Calculated properties

Task: estimate the DFT-LDA result for Y2Ag2MgGa2 (C2/m) (remark: doubtful: it includes the strain energy of another functional's geometry).
Answer: Y₂Ag₂Ga₃–Y₂Ag₂Mg₃ mixing energy (C2/m endmembers as reference) -21.13 meV/atom